formula, system, method, remark, result
"O-adsorbed Ir(100) (θ = 13.6 O/nm², initially adsorbate-free surface)", "reaction O(g) → O(surface), 1.18 nm² cell", r²SCAN+rVV10, this method missed its lab check, average ΔE of reaction over the coverage range from zero to the present coverage -4.60 eV
"O-precovered W(110) (θ_O = 0.5 ML, 2×1, threefold hollows) after F adsorption to a coverage of 21.2 nm⁻²", "reaction F(g) → F(surface), 1.13 nm² cell", RPBE//r²SCAN+rVV10, "r2SCAN+rVV10 missed its lab check; a rebuilt layer, which a real surface needn't reach", average ΔE of reaction over the coverage range from zero to the present coverage -3.98 eV
"fluorinated anatase TiO2(101), with 5.2 terminal F and 5.2 bridging F per nm², after adsorbing 1.7 HF per nm²", "reaction HF(g) → HF(surface, split or whole), 1.16 nm² cell", rev-vdW-DF2//r²SCAN+rVV10, "not checked against measurements; a rebuilt layer, which a real surface needn't reach", average ΔE of reaction over the coverage range from zero to the present coverage -0.50 eV; ΔEr averaged over the coverage interval starting at 0.9 nm⁻² and ending at this coverage -0.85 eV
Si(111)-(2×2) with adatoms and rest atoms and 0.7 HCl nm⁻² adsorbed on the initially clean surface, "reaction HCl(g) → HCl(surface, split or whole), 1.53 nm² cell", RPBE//r²SCAN+rVV10, "r2SCAN+rVV10 missed its lab check on metals; a rebuilt layer, which a real surface needn't reach", average ΔE of reaction over the coverage range from zero to the present coverage -2.43 eV